[a photodiode's simulation (drift-diffusion, with HSE06's gap and AMSET on r2SCAN's bands)] Bi2GeO5 in Cmc21: photodiode f_3dB = 1.20 GHz, bandwidth × quantum efficiency = 1.20 GHz, photocurrent density at saturation = 211.5 A/cm², QE (λ = 193 nm) = 100 %
[a photodiode's simulation (drift-diffusion, with HSE06's gap and carriers and r2SCAN+rVV10's spectrum)] InSb3S6 in P21/m: photodiode f_3dB = 2.07 GHz, bandwidth × quantum efficiency = 1.46 GHz, photocurrent density at saturation = 752.1 A/cm², QE (λ = 980 nm) = 70 %
[a photodiode's simulation (drift-diffusion, with HSE06's gap and AMSET on r2SCAN's bands)] Mg2Te3O8 in C2/c: photodiode f_3dB = 0.69 GHz, bandwidth × quantum efficiency = 0.69 GHz, photocurrent density at saturation = 114.0 A/cm², QE (λ = 248 nm) = 100 %
[a photodiode's simulation (drift-diffusion, with HSE06's gap and AMSET on r2SCAN's bands)] MgZnS2 in P-4m2 (remark: for evenly absorbed light, since the calculation absorbs none): photodiode f_3dB = 1.92 GHz, photocurrent density at saturation = 284.5 A/cm²
[a photodiode's simulation (drift-diffusion, with HSE06's gap and AMSET on r2SCAN's bands)] In6S7 in P21/m: photodiode f_3dB = 3.30 GHz, bandwidth × quantum efficiency = 2.88 GHz, photocurrent density at saturation = 1376.3 A/cm², QE (λ = 580 nm) = 87 %
[a photodiode's simulation (drift-diffusion, with HSE06's gap and AMSET on r2SCAN's bands)] beta-Mg2V2O7: photodiode f_3dB = 0.17 GHz, bandwidth × quantum efficiency = 0.17 GHz, photocurrent density at saturation = 16.5 A/cm², QE (λ = 193 nm) = 100 %
[a photodiode's simulation (drift-diffusion, with HSE06's gap and AMSET on r2SCAN's bands)] Na2Si2S5 in Cmcm (remark: for evenly absorbed light, since the calculation absorbs none): photodiode f_3dB = 0.28 GHz, photocurrent density at saturation = 72.0 A/cm²
[a photodiode's simulation (drift-diffusion, with HSE06's gap and AMSET on r2SCAN's bands)] Ge4SiTe6 in Cc: photodiode f_3dB = 7.36 GHz, bandwidth × quantum efficiency = 7.36 GHz, photocurrent density at saturation = 1130.2 A/cm²
[a photodiode's simulation (drift-diffusion, with HSE06's gap and AMSET on r2SCAN's bands)] Hg2ZnS3 in Cmc21: photodiode f_3dB = 11.88 GHz, bandwidth × quantum efficiency = 11.88 GHz, photocurrent density at saturation = 645.7 A/cm², QE (λ = 355 nm) = 100 %
[a photodiode's simulation (drift-diffusion from r2SCAN and HSE06, with an input set by hand)] wurtzite-derived Zn3MoN4, wavelength: 355, thickness: 2000, diameter: 50, bias: 3, gap: HSE06, bands: semilocal, shift: -0.79 (remark: with an input set by hand): photodiode f_3dB = 1.36 GHz, QE (λ = 355 nm) = 100 %, bandwidth × quantum efficiency = 1.36 GHz, photocurrent density at saturation = 92.5 A/cm²
[a photodiode's simulation (drift-diffusion, with HSE06's gap and AMSET on r2SCAN's bands)] Sr3SbN in P63/mmc, wavelength: 980, thickness: 1500, diameter: 30, bias: 3, gap: HSE06, bands: semilocal (remark: for evenly absorbed light, since the calculation absorbs none): photodiode f_3dB = 4.04 GHz, photocurrent density at saturation = 1335.7 A/cm²
[a photodiode's simulation (drift-diffusion, with HSE06's gap and AMSET on r2SCAN's bands)] HfTeO5 in C2/c: photodiode f_3dB = 1.26 GHz, bandwidth × quantum efficiency = 0.66 GHz, photocurrent density at saturation = 428.7 A/cm², QE (λ = 248 nm) = 52 %
[a photodiode's simulation (drift-diffusion, with HSE06's gap and AMSET on r2SCAN's bands)] Na9ScMo6O24 in R-3: photodiode f_3dB = 0.02 GHz, bandwidth × quantum efficiency = 0.02 GHz, photocurrent density at saturation = 1.31 A/cm², QE (λ = 193 nm) = 100 %
[a photodiode's simulation (drift-diffusion, with G0W0's gap, HSE06's carriers and r2SCAN+rVV10's spectrum)] Ag2In2TeS3 in C2, wavelength: 940, thickness: 600, diameter: 5, bias: 1.2, gap: G0W0, bands: hse06 (remark: for evenly absorbed light, since the calculation absorbs none): photodiode f_3dB = 12.25 GHz, photocurrent density at saturation = 3100.9 A/cm²
[a photodiode's simulation (drift-diffusion, with HSE06's gap and AMSET on r2SCAN's bands)] SrHBr in P4/nmm (remark: for evenly absorbed light, since the calculation absorbs none): photodiode f_3dB = 1.06 GHz, photocurrent density at saturation = 228.9 A/cm²
[a photodiode's simulation (drift-diffusion, with HSE06's gap and carriers and r2SCAN+rVV10's spectrum)] Cd5SeS4 in R3m (remark: for evenly absorbed light, since the calculation absorbs none): photodiode f_3dB = 13.19 GHz, photocurrent density at saturation = 3313.2 A/cm²
[a photodiode's simulation (drift-diffusion, with HSE06's gap and AMSET on r2SCAN's bands)] Sr2HfO4 in P42/ncm: photodiode f_3dB = 3.19 GHz, bandwidth × quantum efficiency = 3.19 GHz, photocurrent density at saturation = 465.9 A/cm², QE (λ = 193 nm) = 100 %
[a photodiode's simulation (drift-diffusion, with HSE06's gap and AMSET on r2SCAN's bands)] NaAgO in I4/mmm: photodiode f_3dB = 2.34 GHz, bandwidth × quantum efficiency = 2.34 GHz, photocurrent density at saturation = 98.1 A/cm², QE (λ = 355 nm) = 100 %
[a photodiode's simulation (drift-diffusion, with HSE06's gap and AMSET on r2SCAN's bands)] Ca2CdSb2 in Pnma: photodiode f_3dB = 13.39 GHz, bandwidth × quantum efficiency = 13.39 GHz, photocurrent density at saturation = 1726.5 A/cm²
[a photodiode's simulation (drift-diffusion, with HSE06's gap and carriers and r2SCAN+rVV10's spectrum)] CaB2C6 in Fmm2: photodiode f_3dB = 41.26 GHz, bandwidth × quantum efficiency = 41.258 GHz, photocurrent density at saturation = 6770.1 A/cm², QE (λ = 850 nm) = 100 %
[a photodiode's simulation (drift-diffusion, with HSE06's gap and AMSET on r2SCAN's bands)] PbTeO3 in P41: photodiode f_3dB = 0.81 GHz, bandwidth × quantum efficiency = 0.81 GHz, photocurrent density at saturation = 188.3 A/cm², QE (λ = 266 nm) = 100 %
[a photodiode's simulation (drift-diffusion, with HSE06's gap and AMSET on r2SCAN's bands)] orpiment (As2S3) in P21/c (remark: for evenly absorbed light, since the calculation absorbs none): photodiode f_3dB = 1.20 GHz, photocurrent density at saturation = 234.4 A/cm²
[a photodiode's simulation (drift-diffusion, with HSE06's gap and AMSET on r2SCAN's bands)] LaTeI in Pmmn: photodiode f_3dB = 0.85 GHz, bandwidth × quantum efficiency = 0.85 GHz, photocurrent density at saturation = 46.0 A/cm², QE (λ = 193 nm) = 100 %
[a photodiode's simulation (drift-diffusion, with HSE06's gap and AMSET on r2SCAN's bands)] Sr7TiN6 in Pbcn: photodiode f_3dB = 2.00 GHz, bandwidth × quantum efficiency = 2.00 GHz, photocurrent density at saturation = 229.6 A/cm², QE (λ = 355 nm) = 100 %